Computed values

Task: estimate the PBEsol+DMFT result for HfVRuNi (P4mm).
Answer: maximum PM-phase persistent d-shell moment 0.367 Bohr magnetons, largest equal-time local magnetic moment of any d shell 1.902 Bohr magnetons and mass enhancement factor 1.319

Q: What does DFT (r2SCAN) give for NbTaBi2O8 (No. 3) (1 + 1 superlattice)?
A: The mean separation ⟨d⟩ between tantalum and its 6 closest neighbors is 2.013 Å and the mean separation ⟨d⟩ between niobium and its 6 closest neighbors is 2.017 Å.

Task: estimate the DFT (r2SCAN) result for ordered In0.5Al0.5Sb (No. 186).
Answer: theoretical density 5.303 g/cm^3, average nearest-neighbor distance 2.720 Å, lattice constant a 4.380 Å, cell length c 14.53 Å and mean separation ⟨d⟩ between indium and its 6 closest neighbors 3.134 Å

Task: estimate the DFT-PBEsol result for CaBrCl (No. 113) (2 + 2 superlattice).
Answer: ε(0) 7.7

Task: estimate the DFT-PBEsol result for FeMn2Ge (No. 216) (remark: doubtful).
Answer: net spin moment 0.51 μB/atom

Task: estimate the hybrid DFT (HSE06) result for Ce2AgAuGe2 (P3m1) (1 + 1 superlattice).
Answer: calculated band gap E_g 0.00 eV

Q: What does PET-OMat-S (machine-learned potential) give for Pb3Sn3Se2Te4 (No. 6)?
A: The bulk modulus K is 31 GPa.

Task: estimate the mBEEF result for InCu5 (No. 189).
Answer: calculated band gap E_g 0.00 eV